First-principles data

r²SCAN gives InSb (space group F-43m) doped with 4.5×10²⁰ cm⁻³ Te occupying 3.12% of the Sb sublattice (periodic doping, neutral charge state, lattice vectors held at pristine r2SCAN+rVV10 values, SOC off) (remark: the same calculation in HSE06 missed its lab check; the sampled k-points may miss some valleys) an optical bandgap increase of the undoped host with as many excess electrons in a homogeneous neutralizing background of 1.009 eV, an optical mass m_opt with the donors replaced by host atoms and jellium at the same free-electron count of 0.180 m_0 and an unscreened plasma energy ħω_p of the undoped host at the same electron density in jellium of 1.86 eV. TASK on r2SCAN geometries gives InSb (F-43m) with Cd on 1.56% of the In sites (2.3×10²⁰ cm⁻³) (periodic array of neutral dopants, at the undoped r2SCAN+rVV10 lattice, no spin-orbit coupling) (remark: the same calculation in HSE06 missed its lab check) an upward shift of the absorption onset energy of 0.264 eV, an optical effective mass of holes m*_opt of 0.358 m_0 and an unscreened Drude plasma energy of 0.931 eV.